| Crystal | Symmetry | System | Theory | Remark | Local spin population from Voronoi analysis [electrons] |
|---|---|---|---|---|---|
| zinc-blende gallium phosphide | F-43m | Ga-site Hg, charge 0, spin 1/2, about Cs symmetry, nucleus: P with 4 Ga at 2.35 to 2.37 Å, 3.76 Å from the atom with the most spin | r2SCAN on HSE06 geometries | probably depends on the cell's size; sensitive to the k-mesh | 0.026 |
| ordered Hf0.5Zr0.5O2 | Pc | O self-interstitial next to Hf-site Ta, polar orthorhombic phase, Hf and Zr in alternate (001) planes, charge -2, spin 1/2, about C1 symmetry, nucleus: Hf with 8 O at 2.10 to 2.59 Å, 3.32 Å from the atom with the most spin | DD-PBE0 on HSE06 geometries | - | 0.025 |
| monoclinic gallium oxide | - | Ga-site Sn next to Ga-site Mg, charge +1, spin 1/2, on the Ga site with 6 O at a mean 2.00 Å and the Ga site with 6 O at a mean 2.00 Å, about C1 symmetry, nucleus: Sn with 6 O at 1.99 to 2.11 Å, part of the defect, 4.82 Å from the atom with the most spin | r2SCAN on HSE06 geometries | - | 0.000 |
| wurtzite aluminum nitride | - | Al-site Ti next to N-site C, charge -1, spin 1/2, about Cs symmetry, nucleus: Al with 4 N at 1.85 to 1.90 Å, 3.14 Å from the atom with the most spin, mean of 2 alike | DD-PBE0 on HSE06 geometries | - | 0.005 |